Compound, Symmetry, System, Theory, Remark, Result, experiment
MnHoGe, Pnma, -, DFT-r2SCAN, -, modulus of elasticity in shear 53 GPa; Young's modulus E 132 GPa, -
chalcopyrite GaAgS2, I-42d, -, r2SCAN+rVV10, -, "lattice thermal conductivity along the a axis at 300 K from the Boltzmann transport equation with r2SCAN 0.97 W/m·K; κ_lat,b (300 K, BTE, r2SCAN) 0.97 W/m·K; c-axis κ_lat at 300 K from first-principles Boltzmann transport (r²SCAN) 0.85 W/m·K; phonon mean free path at 50% cumulative lattice thermal conductivity at 300 K (BTE, r2SCAN) 5.9 nm; κL (avg., isotopically pure, 300 K, r2SCAN-BTE) 0.93 W/m·K; τ_4ph⁻¹/τ_tot⁻¹ for heat-carrying modes (r2SCAN-BTE, T = 300 K) 34.0 %", "thermal conductivity 1.5 W/(m K) (in the basal plane, 293 K), thermal conductivity 1.4 W/(m K) (along c, 293 K)"
AuPt3, Pm-3m, -, DFT-r2SCAN, -, bulk modulus B0 240 GPa, -
InBaO3, Pm-3m, -, DFT-r2SCAN, -, percentage of the positive CTE contribution offset by negative-Grüneisen modes at 300 K (r2SCAN) 0.00 %; direction-averaged CLTE at 300 K (full QHA with r2SCAN) 19.6 ppm/°C, -
Ti3MgLa2Sr2O12, P1, -, DFT-r2SCAN, -, "lattice thermal conductivity along the a axis at 300 K from the Boltzmann transport equation with r2SCAN 2.54 W/m·K; κ_lat,b (300 K, BTE, r2SCAN) 2.44 W/m·K; c-axis κ_lat at 300 K from first-principles Boltzmann transport (r²SCAN) 2.17 W/m·K; phonon mean free path at 50% cumulative lattice thermal conductivity at 300 K (BTE, r2SCAN) 4.9 nm; κL (avg., isotopically pure, 300 K, r2SCAN-BTE) 2.39 W/m·K; τ_4ph⁻¹/τ_tot⁻¹ for heat-carrying modes (r2SCAN-BTE, T = 300 K) 13.4 %", -
Be3Fe2B, R-3m, -, DFT-r2SCAN, -, bulk modulus B0 185 GPa, -
SbSiTe3, R-3, -, r2SCAN+D3, -, modulus of elasticity in shear 14 GPa; Young's modulus E 35 GPa, -
B2 InY, -, -, "a learned potential, harmonic, on a structure that the potential relaxed and DFT didn't", -, "frequency of the softest zone-centre optic mode with a machine-learning interatomic potential (negative when imaginary) 136 cm-1; ω_max(Γ) (MLIP, no LO-TO splitting) 136 cm-1; phonon ω_min over cell-doubling q (ML potential, < 0 if imaginary) 38 cm-1; frequency of the most unstable phonon mode with a machine-learned interatomic potential (negative, or 0 if all modes are stable) 0 cm-1; highest phonon frequency from a machine-learned interatomic potential 189 cm-1; mean phonon frequency ⟨ω⟩ (MLIP) 111 cm-1", -
AlSc2Si, Amm2, -, isotropic Eliashberg theory in r2SCAN, -, isotropic Eliashberg Tc 0.0 K, -
monoclinic NbInO4, -, -, DFT-HSE06, -, "κph at 300 K along the most thermally conductive direction, from the BTE at the HSE06 level 11.72 W/m·K", -
GaSrSbO5, P-1, temperature: 300, DFT-HSE06, -, c-axis lattice thermal conductivity at 300 K from the Boltzmann transport equation with HSE06 5.72 W/m·K, -
AlZnSbTe, Pmm2, -, DFT-HSE06, -, calculated Eg (direct) 1.54 eV, -
Co4Fe5Ge, R-3m, -, DFT-r2SCAN, -, formation energy per atom -0.18 eV atom⁻¹, -
GeV3O9, Cc, -, Boltzmann equation in the hybrid HSE06, -, relative weight of the Wigner coherence term in κ_lat at 300 K (BTE with the HSE06 hybrid functional) 39.36 %; HSE06 average phonon linewidth-to-frequency ratio at 300 K 4.3 %, -
Sc4CP2, R-3m, -, DFT-r2SCAN, -, formation energy per atom -1.04 eV atom⁻¹, -
In2CdGeN4, Pmn21, -, r2SCAN+rVV10, -, formation energy per atom -0.16 eV atom⁻¹, -
Zn3Hf, P63/mmc, -, r2SCAN+rVV10, -, net magnetization 0.00 μ_B/atom, -
CuAu-ordered GaInSb2, P-4m2, -, HSEsol, without LO-TO splitting, ω_max(Γ) 214 cm-1, -
Pb3MgCa4, I4/mcm, -, DFT-r2SCAN, -, cell volume per atom 29.6 Å³/atom, -
Zr4Ta2C5, C2/m, -, r2SCAN with the coupling to phonons, -, linear specific heat coefficient at the r2SCAN level 8.68 mJ/(mol K²), -
TiSc2N3, C2/m, -, DFT-r2SCAN, -, modulus of elasticity in shear 185 GPa; Young's modulus E 442 GPa, -
Y3Ni2Zn9, Immm, -, "Meep, on r2SCAN+rVV10", -, wire grid polarizer contrast ratio at 365 nm 20.2 dB; TM transmittance of the wire-grid polarizer at 365 nm 64 %, -
Ti4NbN4, I4/m, -, DFT-PBEsol, -, cell volume per atom 10.4 Å³/atom, -
Ca4TeSe3, R3m, "temperature: 300, grain: 20", "Boltzmann equation in PET-MAD, on a structure that the potential relaxed and DFT didn't", -, "average phonon thermal conductivity at 300 K from Boltzmann transport with an ML potential 3.73 W/m·K; phonon thermal conductivity in the direction of highest conductivity at 300 K from Boltzmann transport calculations with an ML potential 4.58 W/m·K; min. principal κL (300 K, BTE, MLIP) 2.02 W/m·K; max/min LTC anisotropy at 300 K (MLIP-BTE) 2.26; mean lattice contribution to the thermal conductivity at 300 K with all elements monoisotopic (Boltzmann equation, machine-learnt potential) 3.82 W/m·K; average phonon linewidth as a percentage of frequency at 300 K from a BTE calculation with a machine learning potential (MLP) 1.35 %", -